Compound & Symmetry & Functional & Result \\
\hline
TaRhCo2 & P4/mmm & PBEsol & bulk modulus 279 GPa \\
Y$_{5}$OSe$_{4}$ & I4/m, No. 87 & r2SCAN & density of states within about 0.2 eV of the Fermi level 0.519 states/eV per atom \\